When Sc₂Co₂Zn (C2/c, no. 15) is calculated with r2SCAN, the plasma energy ħω_p is 1.94 eV, the √⟨v_F²⟩ is 2.13 ×10⁵ m/s, the product of resistivity and mean free path is 29.8 ×10⁻¹⁶ Ω m², the minimum plasma frequency is 1.70 eV, the maximum Drude plasma frequency is 2.18 eV and the resistivity scaling figure of merit ρλ for the best axis is 24.4 ×10⁻¹⁶ Ω m². We ran r2SCAN on LaNi₂Ga₂ (Fddd, no. 70) and found that its plasma energy ħω_p is 3.36 eV, its √⟨v_F²⟩ is 3.33 ×10⁵ m/s, its product of resistivity and mean free path is 15.6 ×10⁻¹⁶ Ω m², its minimum plasma frequency is 2.85 eV, its maximum Drude plasma frequency is 3.99 eV and its resistivity scaling figure of merit ρλ for the best axis is 12.0 ×10⁻¹⁶ Ω m². We ran r2SCAN on CaRh₄Ga₆ (P6̄m2, no. 187) and found that its plasma energy ħω_p is 4.08 eV, its √⟨v_F²⟩ is 5.72 ×10⁵ m/s, its product of resistivity and mean free path is 18.2 ×10⁻¹⁶ Ω m², its minimum plasma frequency is 2.97 eV, its maximum Drude plasma frequency is 5.69 eV and its resistivity scaling figure of merit ρλ for the best axis is 10.0 ×10⁻¹⁶ Ω m². When NiPd₂S₂ (Ibam, no. 72) is calculated with r2SCAN, the plasma energy ħω_p is 3.30 eV, the √⟨v_F²⟩ is 3.07 ×10⁵ m/s, the product of resistivity and mean free path is 14.9 ×10⁻¹⁶ Ω m², the minimum plasma frequency is 3.07 eV, the maximum Drude plasma frequency is 3.47 eV and the resistivity scaling figure of merit ρλ for the best axis is 12.9 ×10⁻¹⁶ Ω m². We ran r²SCAN+rVV10 on Ca6IrSb2 (P-62m) and found that its plasma energy ħω_p is 1.35 eV, its √⟨v_F²⟩ is 2.12 ×10⁵ m/s, its product of resistivity and mean free path is 64.0 ×10⁻¹⁶ Ω m², its minimum plasma frequency is 0.92 eV, its maximum Drude plasma frequency is 1.94 eV and its resistivity scaling figure of merit ρλ for the best axis is 36.0 ×10⁻¹⁶ Ω m². When Mg₈Zn₂Ga₃ (Cmmm, no. 65) is calculated with r2SCAN, the plasma energy ħω_p is 4.89 eV, the √⟨v_F²⟩ is 7.10 ×10⁵ m/s, the product of resistivity and mean free path is 15.6 ×10⁻¹⁶ Ω m², the minimum plasma frequency is 4.36 eV, the maximum Drude plasma frequency is 5.35 eV and the resistivity scaling figure of merit ρλ for the best axis is 13.1 ×10⁻¹⁶ Ω m². When Ca₃LaZn₄ (P4/mmm, no. 123) is calculated with r2SCAN, the plasma energy ħω_p is 4.16 eV, the √⟨v_F²⟩ is 5.21 ×10⁵ m/s, the product of resistivity and mean free path is 15.9 ×10⁻¹⁶ Ω m², the minimum plasma frequency is 3.06 eV, the maximum Drude plasma frequency is 4.62 eV and the resistivity scaling figure of merit ρλ for the best axis is 13.0 ×10⁻¹⁶ Ω m². We ran r2SCAN on Nb₂SiC (P6₃/mmc, no. 194) and found that its plasma energy ħω_p is 4.45 eV, its √⟨v_F²⟩ is 5.94 ×10⁵ m/s, its product of resistivity and mean free path is 15.6 ×10⁻¹⁶ Ω m², its minimum plasma frequency is 3.84 eV, its maximum Drude plasma frequency is 5.46 eV and its resistivity scaling figure of merit ρλ for the best axis is 10.7 ×10⁻¹⁶ Ω m². When V₆AlAs (Pm3̄, no. 200) is calculated with r2SCAN, the plasma energy ħω_p is 3.13 eV, the √⟨v_F²⟩ is 2.03 ×10⁵ m/s, the product of resistivity and mean free path is 11.0 ×10⁻¹⁶ Ω m² and the spin polarization P of the electric current is -29 %. We ran r2SCAN on Ag₃MnCr₂Se₆ (C2/m, no. 12) and found that its plasma energy ħω_p is 1.71 eV, its √⟨v_F²⟩ is 2.92 ×10⁵ m/s, its product of resistivity and mean free path is 52.8 ×10⁻¹⁶ Ω m², its minimum plasma frequency is 1.39 eV, its maximum Drude plasma frequency is 2.12 eV and its resistivity scaling figure of merit ρλ for the best axis is 35.7 ×10⁻¹⁶ Ω m². We ran r2SCAN on Fe₂NiAl (Immm, no. 71) and found that its plasma energy ħω_p is 5.92 eV, its √⟨v_F²⟩ is 5.53 ×10⁵ m/s, its product of resistivity and mean free path is 9.17 ×10⁻¹⁶ Ω m², its minimum plasma frequency is 5.42 eV, its maximum Drude plasma frequency is 6.26 eV and its resistivity scaling figure of merit ρλ for the best axis is 7.64 ×10⁻¹⁶ Ω m². We ran r2SCAN on Ta₃Zn₂N (P4₁32, no. 213) and found that its plasma energy ħω_p is 1.83 eV, its √⟨v_F²⟩ is 3.42 ×10⁵ m/s and its product of resistivity and mean free path is 51.5 ×10⁻¹⁶ Ω m².